formula & system & method & remark & result \\
\hline
gaseous BMe(OtBu) & name: (tert-butoxo)(methyl)boron & G0W0@ωB97X-D3(BJ)//ωB97X-D3(BJ) & not checked against measurements & binding energy of the occupied level numbered 13 from the HOMO, degenerate sets counted once 15.8 eV; binding energy of the occupied level numbered 14 from the HOMO, degenerate sets counted once 16.8 eV; binding energy of the occupied level numbered 15 from the HOMO, degenerate sets counted once 19.5 eV; binding energy of the occupied level numbered 16 from the HOMO, degenerate sets counted once 22.6 eV; binding energy of the occupied level numbered 17 from the HOMO, degenerate sets counted once 25.5 eV; binding energy of the occupied level numbered 18 from the HOMO, degenerate sets counted once 31.6 eV \\
gaseous Mo(PF3)4 & name: tetrakis(trifluorophosphine)molybdenum & G0W0@ωB97X-D3(BJ)//ωB97X-D3(BJ) & not checked against measurements & binding energy of the occupied level numbered 13 from the HOMO, degenerate sets counted once 19.1 eV; binding energy of the occupied level numbered 14 from the HOMO, degenerate sets counted once 19.1 eV; binding energy of the occupied level numbered 15 from the HOMO, degenerate sets counted once 19.6 eV; binding energy of the occupied level numbered 16 from the HOMO, degenerate sets counted once 22.2 eV; binding energy of the occupied level numbered 17 from the HOMO, degenerate sets counted once 22.7 eV; binding energy of the occupied level numbered 18 from the HOMO, degenerate sets counted once 38.2 eV \\
gaseous TaCl2(OMe) & name: dichloro(methoxo)tantalum & G0W0@ωB97X-D3(BJ)//ωB97X-D3(BJ) & not checked against measurements; spin-contaminated & binding energy of the occupied level numbered 13 from the HOMO, degenerate sets counted once 31.6 eV \\
gaseous As(SH)2 & name: bis(sulfanyl)arsenic & G0W0@ωB97X-D3(BJ)//ωB97X-D3(BJ) & not checked against measurements & binding energy of the occupied level numbered 13 from the HOMO, degenerate sets counted once 22.6 eV; binding energy of the occupied level numbered 14 from the HOMO, degenerate sets counted once 23.8 eV \\
gaseous BOCl2 & name: dichlorooxoboron & G0W0@ωB97X-D3(BJ)//ωB97X-D3(BJ) & not checked against measurements & binding energy of the occupied level numbered 13 from the HOMO, degenerate sets counted once 17.2 eV; binding energy of the occupied level numbered 14 from the HOMO, degenerate sets counted once 17.7 eV; binding energy of the occupied level numbered 15 from the HOMO, degenerate sets counted once 18.1 eV; binding energy of the occupied level numbered 16 from the HOMO, degenerate sets counted once 26.2 eV; binding energy of the occupied level numbered 17 from the HOMO, degenerate sets counted once 26.7 eV; binding energy of the occupied level numbered 18 from the HOMO, degenerate sets counted once 26.9 eV \\
gaseous AlH(NMe2) & name: (dimethylamido)hydridoaluminium & G0W0@ωB97X-D3(BJ)//ωB97X-D3(BJ) & not checked against measurements & binding energy of the occupied level numbered 13 from the HOMO, degenerate sets counted once 22.9 eV; binding energy of the occupied level numbered 14 from the HOMO, degenerate sets counted once 27.4 eV \\